First-principles data

With HSE06, we obtain for Ti at the Hf position paired with C at the O position in baddeleyite-type HfO2 (charge +1, spin 1/2, on the O site with 3 Hf at a mean 2.08 Å, about C1 symmetry, nucleus: Hf with 7 O at 2.02 to 2.34 Å, 3.12 Å from the atom with the most spin) (remark: hardly checked against measurements for such a metal; this charge is never the stable one; the isotropic part lacks core polarization) a smallest-magnitude principal value of the ¹⁷⁷Hf hyperfine tensor of 15.1 MHz, a ¹⁷⁷Hf HFC principal value Aii (second largest in magnitude) of 16.0 MHz and a ¹⁷⁷Hf HFC principal value Aii (greatest in magnitude) of 21.9 MHz.